First-principles data

* transition state of the gas-phase reaction MoO2Br2 + Si(OH)2(OSiH3)2 → MoO(OSi(OH)(OSiH3)2)(OH)Br2, singlet path; second reactant: a molecular model of a geminal silanol; surface modeled: silica: ωB97X-D3(BJ) bond-breaking H···O distance 1.27 Å, Mayer bond order of the breaking H–O bond 0.35, bond-forming Mo···O distance 2.10 Å, Mayer bond order of the developing molybdenum–oxygen bond 0.56, bond-forming H···O distance 1.17 Å, Mayer bond order of the developing hydrogen–oxygen bond 0.53
* transition state of the gas-phase silylation Rh(acac)(cod) + SiH4 → Rh(SiH3)(cod) + Hacac, singlet path, step 2 of 2; Hacac: acetylacetone (enol), acac: acetylacetonate, cod: 1,5-cyclooctadiene: ωB97X-D3(BJ) H–O distance (bond formed in the reaction) 1.70 Å, hydrogen-oxygen bond order from Mayer analysis for the bond that the reaction forms 0.10
* reactant complex of the gas-phase reaction CoCp(CO) + Si(OH)2(OSiH3)2 → CoH(OSi(OH)(OSiH3)2)Cp(CO), triplet; second reactant: a molecular model of a geminal silanol; surface modeled: silica: ωB97X-D3(BJ) hydrogen–oxygen distance for the bond that the reaction cleaves 0.96 Å, Mayer bond order (MBO) of the H–O bond cleaved during the reaction 0.90, Co–H distance (bond formed in the reaction) 2.69 Å, cobalt-hydrogen bond order from Mayer analysis for the bond that the reaction forms 0.02, Co–O distance (bond formed in the reaction) 2.24 Å, cobalt-oxygen bond order from Mayer analysis for the bond that the reaction forms 0.18
* reactant complex of the gas-phase reaction Mo(cyclo[CH2CHCHCHCHCHCH])(CO)2 + B(OH)(OSiH3)2 → MoH(cyclo[CH2CHCHCHCHCHCH])(OB(OSiH3)2)(CO)2, singlet; second reactant: a molecular model of boron's hydroxyl; surface modeled: silica: ωB97X-D3(BJ) hydrogen–oxygen distance for the bond that the reaction cleaves 0.96 Å, Mayer bond order (MBO) of the H–O bond cleaved during the reaction 0.91, Mo–H distance (bond formed in the reaction) 4.95 Å, molybdenum-hydrogen bond order from Mayer analysis for the bond that the reaction forms 0.00, Mo–O distance (bond formed in the reaction) 4.16 Å, molybdenum-oxygen bond order from Mayer analysis for the bond that the reaction forms 0.00
* reactant complex (RC) for Si(OCH<sub>3</sub>)<sub>3</sub>(CH<sub>2</sub>CH<sub>2</sub>CH<sub>3</sub>) + SiF(OH)(OSiH<sub>3</sub>)<sub>2</sub> → Si(OCH<sub>3</sub>)<sub>2</sub>(CH<sub>2</sub>CH<sub>2</sub>CH<sub>3</sub>)(OSiF(OSiH<sub>3</sub>)<sub>2</sub>) + CH<sub>3</sub>OH (gas phase), singlet; second reactant: a molecular model of a silanol beside a fluoride; surface modeled: silica: ωB97X-D3(BJ) H–O distance (bond formed in the reaction) 1.79 Å, hydrogen-oxygen bond order from Mayer analysis for the bond that the reaction forms 0.06
* reactant complex of the gas-phase protolysis Al(CH3CH(CH3)O)(CH3)2 + HCl → Al(CH3)2Cl + CH3CH(CH3)OH, multiplicity = 1: ωB97X-D3(BJ) H–O distance (bond formed in the reaction) 1.68 Å, hydrogen-oxygen bond order from Mayer analysis for the bond that the reaction forms 0.08
* transition state of the gas-phase reaction Ru(tmm)(CO)2 + Si(OH)(NH2)3 → RuH(OSi(NH2)3)(tmm)(CO)2, triplet path; second reactant: a molecular model of a silanol on nitride; surface modeled: silicon nitride; tmm: trimethylenemethane: ωB97X-D3(BJ) bond-breaking H···O distance 1.44 Å, Mayer bond order of the breaking H–O bond 0.28, bond-forming Ru···H distance 1.71 Å, Mayer bond order of the developing ruthenium–hydrogen bond 0.56, bond-forming Ru···O distance 2.16 Å, Mayer bond order of the developing ruthenium–oxygen bond 0.32
* the reactant complex of the gas-phase reaction Al(CH3CH(CH3)O)(CH3)2 + SiF(OH)(OSiH3)2 → Al(OSiF(OSiH3)2)(CH3)2 + CH3CH(CH3)OH, singlet; second reactant: a molecular model of a silanol beside a fluoride; surface modeled: silica: ωB97X-D3(BJ) H–O distance (bond formed in the reaction) 1.62 Å, hydrogen-oxygen bond order from Mayer analysis for the bond that the reaction forms 0.14
* gas-phase reaction CH3C(O)OH + Si(OCH3)(OSiH3)3 → CH3OH + Si(OSiH3)3(OC(O)(CH3)), second reactant: a molecular model of a methoxy group; surface modeled: silica: ωB97X-D3(BJ) H–O bond distance (reacting bond, first reactant) 0.97 Å, Mayer bond order of the reacting H-O bond in the first reactant 0.95, separation between the Si and O atoms of the second reactant's reacting bond 1.62 Å, Mayer bond order of the reacting Si-O bond in the second reactant 1.24, Hirshfeld charge of the reacting Si atom in the second reactant 0.6 e
* product complex of the gas-phase reaction Hf(CH3O)3Cp + SiH3OH → Hf(OSiH3)(CH3O)2Cp + CH3OH, singlet; second reactant: a molecular model of a lone silanol, in its smallest model; surface modeled: silica: ωB97X-D3(BJ) H–O distance (bond formed in the reaction) 0.98 Å, hydrogen-oxygen bond order from Mayer analysis for the bond that the reaction forms 0.90
* the reactant complex of the gas-phase reaction Ru(C2H5)Cp(CO) + SiH3OH → RuH(OSiH3)(C2H5)Cp(CO), singlet; second reactant: a molecular model of a lone silanol, in its smallest model; surface modeled: silica: ωB97X-D3(BJ) hydrogen–oxygen distance for the bond that the reaction cleaves 0.97 Å, Mayer bond order (MBO) of the H–O bond cleaved during the reaction 0.88, Ru–H distance (bond formed in the reaction) 2.54 Å, ruthenium-hydrogen bond order from Mayer analysis for the bond that the reaction forms 0.03, Ru–O distance (bond formed in the reaction) 3.50 Å, ruthenium-oxygen bond order from Mayer analysis for the bond that the reaction forms 0.00
* the transition state of the gas-phase reaction Ru(chd)(CO)2 + SiH3OH → RuH(OSiH3)(chd)(CO)2, singlet path; second reactant: a molecular model of a lone silanol, in its smallest model; surface modeled: silica; chd: 1,3-cyclohexadiene: ωB97X-D3(BJ) bond-breaking H···O distance 1.50 Å, Mayer bond order of the breaking H–O bond 0.21, bond-forming Ru···H distance 1.60 Å, Mayer bond order of the developing ruthenium–hydrogen bond 0.61, bond-forming Ru···O distance 2.16 Å, Mayer bond order of the developing ruthenium–oxygen bond 0.46
* transition state of the gas-phase reaction H2O + Si(OH)3(Si(OH)3) → SiH(OH)3 + Si(OH)4, singlet path; second reactant: a molecular model of an oxygen vacancy, which is an Si-Si bond; surface modeled: silica: ωB97X-D3(BJ) bond-breaking H···O distance 1.00 Å, Mayer bond order of the breaking H–O bond 0.80, length of the Si-Si bond being cleaved 2.80 Å, breaking Si···Si Mayer bond order 0.61, bond-forming H···Si distance 2.33 Å, Mayer bond order of the developing hydrogen–silicon bond 0.19
* reactant-side complex (CH<sub>3</sub>CH<sub>2</sub>OH + SiH(NH<sub>2</sub>)<sub>3</sub> → H<sub>2</sub> + Si(NH<sub>2</sub>)<sub>3</sub>(OCH<sub>2</sub>CH<sub>3</sub>), gas phase), singlet; second reactant: a molecular model of a hydride on nitride; surface modeled: silicon nitride: ωB97X-D3(BJ) hydrogen–oxygen distance for the bond that the reaction cleaves 0.98 Å, Mayer bond order (MBO) of the H–O bond cleaved during the reaction 0.94, silicon–hydrogen distance for the bond that the reaction cleaves 1.49 Å, Mayer bond order (MBO) of the Si–H bond cleaved during the reaction 0.96, H–H distance (bond formed in the reaction) 3.43 Å, MBO(H–H) for the bond made in the reaction 0.00
* the gas-phase reaction Ru(chd)(CO)2 + Si(OH)(NH2)3 → RuH(OSi(NH2)3)(chd)(CO)2, second reactant: a molecular model of a silanol on nitride; surface modeled: silicon nitride; chd: 1,3-cyclohexadiene: ωB97X-D3(BJ) (remark: the new group bends back onto the metal, which a surface may not allow) H···O distance for the cleaved bond in the product 2.71 Å, H-O Mayer BO (cleaved bond, product) 0.00, r_Ru–H (new bond, product geometry) 1.59 Å, Mayer bond order (MBO) of the newly formed Ru–H bond in the product 0.81, r_Ru–O (new bond, product geometry) 2.10 Å, Mayer bond order (MBO) of the newly formed Ru–O bond in the product 0.49
* the product complex of the gas-phase protolysis Rh(C2H4)2(acac) + HCl → Rh(C2H4)2Cl + Hacac, singlet; Hacac: acetylacetone (enol), acac: acetylacetonate: ωB97X-D3(BJ) H–O distance (bond formed in the reaction) 1.00 Å, hydrogen-oxygen bond order from Mayer analysis for the bond that the reaction forms 0.90
* gas-phase reaction CH3CH2OH + cyclo[OSiH2OSiH2OSiH2] → CH3CH2OSiH2OSiH2OSiH2OH, second reactant: a molecular model of a siloxane ring of three Si; surface modeled: silica: ωB97X-D3(BJ) H···O distance for the cleaved bond in the product 1.91 Å, H-O Mayer BO (cleaved bond, product) 0.05, r_H–O (new bond, product geometry) 0.97 Å, Mayer bond order (MBO) of the newly formed H–O bond in the product 0.91, r_Si–O (new bond, product geometry) 1.65 Å, Mayer bond order (MBO) of the newly formed Si–O bond in the product 1.09
* transition state for the gas-phase addition reaction MoO<sub>2</sub>Cl<sub>2</sub> + H<sub>2</sub>O → MoO(OH)<sub>2</sub>Cl<sub>2</sub>, singlet-state reaction: ωB97X-D3(BJ) bond-breaking H···O distance 1.26 Å, Mayer bond order of the breaking H–O bond 0.39, bond-forming Mo···O distance 2.09 Å, Mayer bond order of the developing molybdenum–oxygen bond 0.66, bond-forming H···O distance 1.18 Å, Mayer bond order of the developing hydrogen–oxygen bond 0.51
* the reactant complex of the gas-phase protolysis Rh(acac)(cod) + HCOOH → Rh(HCOO)(cod) + Hacac, singlet; Hacac: acetylacetone (enol), acac: acetylacetonate, cod: 1,5-cyclooctadiene: ωB97X-D3(BJ) H–O distance (bond formed in the reaction) 1.67 Å, hydrogen-oxygen bond order from Mayer analysis for the bond that the reaction forms 0.08